Q: What does HSE06 hybrid DFT give for the C_Si-N_i complex in diamond cubic elemental silicon (charge 0, spin 1/2, about C1 symmetry, nucleus: Si with 4 Si at 2.35 to 2.37 Å, 5.09 Å from the atom with the most spin) (remark: the isotropic part lacks core polarization)?
A: The ²⁹Si isotropic hyperfine coupling constant is -34.1 MHz and the ²⁹Si anisotropic hyperfine parameter b (with A∥ = a + 2b) is -2.03 MHz.

Q: What does PBEsol on HSE06 geometries give for the N_C-H_i complex in 4H-carborundum (4H polytype, charge +1, spin 1/2, on the quasi-cubic site of C, about Cs symmetry, nucleus: Si with 4 C at 1.87 to 1.89 Å, 2.46 Å from the atom with the most spin) (remark: this charge is never the stable one; the isotropic part lacks core polarization)?
A: The ²⁹Si isotropic hyperfine coupling constant is -24.4 MHz and the ²⁹Si anisotropic hyperfine parameter b (with A∥ = a + 2b) is -1.76 MHz.

Task: estimate the HSE06 hybrid DFT result for P on Si's site in Si2N2O (Cmc21) (charge -2, spin 1/2, about C1 symmetry, nucleus: Si with 3 N at 1.63 to 1.78 Å and 1 O at 1.66 Å, 3.94 Å from the atom with the most spin) (remark: this charge is never the stable one; the isotropic part lacks core polarization).
Answer: ²⁹Si isotropic hyperfine coupling constant -5.85 MHz and ²⁹Si anisotropic hyperfine parameter b (with A∥ = a + 2b) -1.40 MHz

Q: What does DD-PBE0 on HSE06 geometries give for Sb on N's site in β-Si3N4 (P63/m) (charge +1, spin 1/2, on the N site with 3 Si at a mean 1.74 Å, about Cs symmetry, nucleus: Si with 4 N at 1.70 to 1.84 Å, 4.99 Å from the atom with the most spin) (remark: this charge is never the stable one; the isotropic part lacks core polarization)?
A: The ²⁹Si isotropic hyperfine coupling constant is -12.1 MHz and the ²⁹Si anisotropic hyperfine parameter b (with A∥ = a + 2b) is -0.95 MHz.